DFT results

3C-silicon carbide in F4̄3m, No. 216, Crᵢ, 300 K, defect conc. 1E20/cm3, q = +1, 5 unpaired e⁻, relaxation-time approx., excl. free-carrier scattering
functional: PBEsol (partly with r2SCAN force constants) + T-matrix and Boltzmann transport
remark: the same calculation in r2SCAN missed its lab check on dopants that give free carriers; the defect's scattering is probably a little low; leaves out scattering by the defect's spin or reorientation; may not be converged in the phonon mesh
frequency at which the cumulative κ_L reaches 50% of its total: 2.6 THz
phonon MFP Λ at κ_cum/κ_L = 50%: 1400 nm

In₂O₃ (cubic, Ia-3) with a substitutional Ce content of 9.5×10²⁰/cm³ (3.12% of In lattice sites), neutral dopant in a periodic supercell, site coordinated by 6 O, undoped r2SCAN lattice parameters, site symmetry 2, without SOC
functional: r²SCAN
remark: not checked against measurements; another form is close in energy, and other methods may prefer it; dopant states pin the Fermi level, so the carrier count is an estimate
mean energy of the minority-spin Ce f level in the conduction band (above the valence band edge): 3.90 eV
bottom of the minority-spin Ce f level in the conduction band (above the valence band edge): 3.64 eV
top of the minority-spin Ce f level in the conduction band (above the valence band edge): 4.22 eV
filling of the minority-spin Ce f level in the conduction band: 0.0 %
share on Ce of the minority-spin Ce f level in the conduction band: 86 %

diamond(111) with a full monolayer of H on the top C atoms, one each, etch step (*C)3CH + O(g) → (*C)3C• + OH(g) (O• taking H), A = 0.88 nm² per surface cell
functional: r2SCAN+rVV10
remark: not checked against measurements; the gas has taken charge in one state, which semilocal DFT tends to put too low
reactant adsorption energy before reaction (negative means binding): -0.41 eV

clean Si(100)-p(2×2) with buckled dimers, band of the symmetric C-H stretch of CH3 bonded to N (5 modes per cell) at the reacting site after the step HfCp(NMe2)3 → Hf(C5H5)(NMe2)2* + NMe2*, A_cell = 1.2 nm²
functional: PBEsol
remark: the product may have lower forms
average length of the stretching bonds: 1.110 angstrom

monoclinic HfO2 in P21/c, Ba on Hf's site next to interstitial Cu, charge 0, spin 1/2, about C1 symmetry, nucleus: Cu with 4 O at 1.90 to 1.93 Å and 2 Hf at 2.55 to 2.56 Å, part of the defect and with the most spin
functional: HSE06
net spin within the atom's Voronoi cell: 0.631 electrons
local s-channel spin population (PAW-sphere projection): -0.001 electrons
p-projected spin magnetization within the atom's PAW sphere: -0.006 electrons
integrated d spin density inside the atomic PAW sphere: 0.653 electrons

wurtzite gallium nitride, B_Ga–Li_Ga center, defect charge -2, C1 point symmetry
functional: RPBE at r2SCAN's lattice
remark: further local modes may be missing
length of the shortest B–N bond at the defect center: 1.560 angstrom

amorphous In-Ga-Zn oxide (In:Ga:Zn = 2:3:1), Ga atom (neighbours O at 1.83, 1.84 and 1.90 Å; nearest metal Zn at 2.91 Å; 1.83 Å from the defect) with the most spin in its sphere at an O vacancy (charge +1; the missing O was bonded to 1 In and 2 Ga; nearest metals Ga at 1.8 Å, In at 2.0 Å, Ga at 2.2 Å, Zn at 3.0 Å and In at 3.2 Å)
functional: r²SCAN
remark: a learned potential made the glass; this form is never the stable one in HSE06
l = 0 component of the spin population in the atom's PAW augmentation sphere: 0.067 electrons
p-projected spin density integrated over the atomic PAW sphere: 0.095 electrons
on-site d spin population (PAW sphere): 0.012 electrons

oxygen vacancy (V_O) in the vicinity of the HfO₂/GaAs(110) interface, a-HfO₂ region, 2.0 Å from interface 1 (top face of GaAs(110) facing HfO₂), 3-fold coordinated to Hf
functional: TASK
remark: one site in one model; shallow levels aren't counted; a lower structure may be missing
equilibrium charge state with E_F = E_VBM of GaAs: 2 e
equilibrium charge state with E_F at the conduction band edge of GaAs: -2 e

niobium disilicide (NbSi₂) in P6₂22, No. 180, cleavage on the (0001) plane, C40 phase, cleavage at an interlayer spacing of 2.19 Å, mixed Nb/Si termination on both faces
functional: r²SCAN
surface broken bond density D_b: 30.1 per nm²
longitudinal elastic constant normal to the plane: 458 GPa

amorphous SiO₂ after drying, with 1.4 free OH/nm² and exposed, strained Si centers, C atom (bonded to H, 2 C and Mg; C-C 1.42 Å, C-Mg 2.33 Å; one of 5 alike) of intact adsorbed MgCp2, θ = 0.69 nm⁻²
functional: PBEsol ΔSCF on r2SCAN+rVV10 geometries
remark: its lab check passed, but had no case like this; one small patch, and a learned potential made the glass; the surface is metastable, as it has a lower form; partly dissociated, with a bond stretched by over 18%; at best metastable, as a reacted form is lower
E_B(C 1s) (adsorbate-free surface E_vac = 0, calibrated to one experimental line): 290.34 eV

Ru2Al3 in I4/mmm, free-standing 1.09 nm diameter [110] nanowire, 30 atoms per repeat, as Al18Ru12
functional: r²SCAN
remark: not checked against measurements; magnetic here, unlike the bulk, perhaps spuriously
excess energy with respect to bulk at 0 K: 0.802 eV/atom
surface excess energy based on nominal area at 0 K: 2.59 J/m2

m-zirconia, Mn_Zr, μ_tot(q = +2) = 1 μB, μ_tot(q = +1) = 2 μB
functional: DD-r2SCAN
remark: the spin is unsure; may be a broken-symmetry spin state; such values missed their lab check
Franck–Condon shift d_FC in charge state +2, from the geometry of charge state +1: 1.02 eV
Huang–Rhys factor S for relaxation in charge state +2 from the geometry of charge state +1: 26
1D effective phonon energy ħΩ, charge +2, +2/+1 CCD: 33 meV
Franck–Condon shift d_FC in charge state +1, from the geometry of charge state +2: 1.05 eV
Huang–Rhys factor S for relaxation in charge state +1 from the geometry of charge state +2: 24
1D effective phonon energy ħΩ, charge +1, +2/+1 CCD: 37 meV